DFT results

Q: What does HSEsol give for a neutral N vacancy (VN) in rhombohedral Zr3NO in R-3 (30 atoms/cell)?
A: The density of electronic states g(E) within roughly 0.4 eV on either side of the Fermi level is 0.340 states/eV per atom.

Task: estimate the DFT-HSE06 result for tetragonal ordered W2.5Mo0.5Ni in P-4m2.
Answer: density of electronic states g(E) within roughly 0.4 eV on either side of the Fermi level 0.790 states/eV per atom, isotropic shear modulus μ (Hill approximation) 134.8 GPa, aggregate Young's modulus Y (VRH) 351.4 GPa, elastic constant C11 592.1 GPa, elastic constant C12 148.2 GPa and elastic constant C13 153.0 GPa

Q: What does rVV10 give for Te at the S position (TeS) (6-fold site) in ikunolite (Bi4S3) (1/12 substitution)?
A: The density of electronic states g(E) within roughly 0.4 eV on either side of the Fermi level is 0.226 states/eV per atom.

Q: What does DFT-PBEsol give for orthorhombic MnCr3Ta2 in Cmmm?
A: The density of electronic states g(E) within roughly 0.4 eV on either side of the Fermi level is 0.868 states/eV per atom and the E_mix (ref. Cr5Mn and Ta5Mn, both Cmmm) is 51.84 meV atom⁻¹.

Task: estimate the DFT (LDA) result for W at the Nb position (WNb) in trigonal niobium diboride in P-3m1 (1/18 substitution).
Answer: density of electronic states g(E) within roughly 0.4 eV on either side of the Fermi level 0.352 states/eV per atom

Q: What does DFT-HSE06 give for the neutral La self-interstitial (La(i)) in tetragonal IrRuLaP2 in P4/nmm (30 atoms/cell)?
A: The density of electronic states g(E) within roughly 0.4 eV on either side of the Fermi level is 0.266 states/eV per atom.

Task: estimate the r2SCAN+SOC result for triclinic Ga2LaSr in P-1.
Answer: density of electronic states g(E) within roughly 0.4 eV on either side of the Fermi level 0.705 states/eV per atom

Task: estimate the DFT-PBEsol result for Sb at the Si position (SbSi) in hexagonal ordered Sn0.5Ge0.25Si0.25 in P-6m2 (1/8 substitution) (remark: doubtful).
Answer: density of electronic states g(E) within roughly 0.4 eV on either side of the Fermi level 0.191 states/eV per atom

Task: estimate the rVV10 result for Hf2STe3 in C2/m.
Answer: density of electronic states g(E) within roughly 0.4 eV on either side of the Fermi level 0.239 states/eV per atom

Q: What does DFT-PBEsol give for a neutral Zr-on-Hf antisite (next to 6 N) in Hf2Zr3C2N3 in Cm (30-atom cell)?
A: The density of electronic states g(E) within roughly 0.4 eV on either side of the Fermi level is 0.234 states/eV per atom.

Task: estimate the r2SCAN+SOC result for monoclinic Sc10SbAs7Se2 in Pm.
Answer: density of electronic states g(E) within roughly 0.4 eV on either side of the Fermi level 0.263 states/eV per atom

Q: What does DFT-HSE06 give for a neutral Al vacancy (VAl) (site 3 of 3) in trigonal Al3Ga3N5As in P3m1 (48 atoms/cell)?
A: The density of electronic states g(E) within roughly 0.4 eV on either side of the Fermi level is 0.065 states/eV per atom.

Q: What does DFT-PBEsol give for monoclinic PdTi8Si2Sb4 in C2 (remark: doubtful: it relaxed to a cell whose proportions differ from the given one's by over 8%)?
A: The density of electronic states g(E) within roughly 0.4 eV on either side of the Fermi level is 0.894 states/eV per atom.

Q: What does MS-PBEl give for Nb substituting for Ti in Ti2TaCo3 in P4/mmm (1 in 8)?
A: The density of electronic states g(E) within roughly 0.4 eV on either side of the Fermi level is 1.083 states/eV per atom.

Q: What does r2SCAN+SOC give for delta′-Ti2N in I41/amd?
A: The density of electronic states g(E) within roughly 0.4 eV on either side of the Fermi level is 0.454 states/eV per atom.

Task: estimate the rMS-RPBEl result for a neutral Ni-on-Zr antisite in Zr3PdNiCuAl3 in P-6 (27-atom cell).
Answer: density of electronic states g(E) within roughly 0.4 eV on either side of the Fermi level 0.640 states/eV per atom

Q: What does r2SCAN+SOC give for monoclinic Ga4Pt4La3 in C2/m?
A: The density of electronic states g(E) within roughly 0.4 eV on either side of the Fermi level is 0.464 states/eV per atom.

Task: estimate the DFT-r2SCAN result for Mg3WPt12 in P4/mmm.
Answer: density of electronic states g(E) within roughly 0.4 eV on either side of the Fermi level 0.659 states/eV per atom

Q: What does DFT-PBEsol give for S at the O position (SO) (site 1 of 2) in tetragonal RuCaBa2O6 in I4/m (16.7% S doping) (remark: not the ground state)?
A: The density of electronic states g(E) within roughly 0.4 eV on either side of the Fermi level is 0.455 states/eV per atom, the near-EF spin polarization is 52.25 %, the total magnetic moment per cell is 1.997 μB and the largest on-site spin moment is 0.979 μB.

Task: estimate the DFT-PBEsol result for Cu substituting for Co in CoPt4 in I4/mmm (1 in 5).
Answer: density of electronic states g(E) within roughly 0.4 eV on either side of the Fermi level 1.254 states/eV per atom, near-EF spin polarization -14.91 %, total magnetic moment per cell 12.25 μB and largest on-site spin moment 1.986 μB

Q: What does DFT-PBEsol give for As at the N position (AsN) (site 3 of 4) in monoclinic ordered In2.5Ga0.5N2Sb in Cm (8.33% As doping) (remark: doubtful: this method may have relaxed the cell to another structure than the given one)?
A: The density of electronic states g(E) within roughly 0.4 eV on either side of the Fermi level is 0.210 states/eV per atom.

Q: What does optB88-vdW give for hexagonal Zn2Ag3Sc in P63/mmc?
A: The density of electronic states g(E) within roughly 0.4 eV on either side of the Fermi level is 0.524 states/eV per atom.

Task: estimate the DFT-HSE06 result for Ta2N in P-31m.
Answer: density of electronic states g(E) within roughly 0.4 eV on either side of the Fermi level 0.270 states/eV per atom

Task: estimate the SOGGA result for trigonal In6Au7Sb2 in P-3m1.
Answer: density of electronic states g(E) within roughly 0.4 eV on either side of the Fermi level 0.397 states/eV per atom

Task: estimate the DFT-r2SCAN result for a neutral Hf vacancy (VHf) in cubic ordered Hf0.75Zr0.25C in Pm-3m (32 atoms/cell) (remark: doubtful: the cell's symmetry or starting geometry may have kept it from a lower structure).
Answer: density of electronic states g(E) within roughly 0.4 eV on either side of the Fermi level 0.242 states/eV per atom

Q: What does HISS give for hexagonal Ni3Mn2Si in P63/mmc?
A: The density of electronic states g(E) within roughly 0.4 eV on either side of the Fermi level is 0.285 states/eV per atom, the near-EF spin polarization is 6.90 % and the largest on-site spin moment is 4.236 μB.

Task: estimate the DFT-r2SCAN result for monoclinic Al6CuPd5 in P2/m.
Answer: density of electronic states g(E) within roughly 0.4 eV on either side of the Fermi level 0.253 states/eV per atom

Task: estimate the DFT-HSE06 result for monoclinic Pt5Rh7 in C2/m.
Answer: density of electronic states g(E) within roughly 0.4 eV on either side of the Fermi level 1.078 states/eV per atom

Task: estimate the DFT-HSE06 result for a neutral Ni-on-Co antisite in CoNiCuSi in F-43m (32-atom cell).
Answer: density of electronic states g(E) within roughly 0.4 eV on either side of the Fermi level 0.306 states/eV per atom, near-EF spin polarization -14.13 %, total magnetic moment per cell 11.61 μB and largest on-site spin moment 1.782 μB

Q: What does r2SCAN+SOC give for orthorhombic Cu8AgPt3 in Pmmm?
A: The density of electronic states g(E) within roughly 0.4 eV on either side of the Fermi level is 0.434 states/eV per atom.

Task: estimate the rVV10 result for rhombohedral TcNa2I6 in R-3.
Answer: density of electronic states g(E) within roughly 0.4 eV on either side of the Fermi level 0.850 states/eV per atom

Q: What does r2SCAN+rVV10 give for triclinic Al4Zn4Ag3 in P-1?
A: The density of electronic states g(E) within roughly 0.4 eV on either side of the Fermi level is 0.286 states/eV per atom.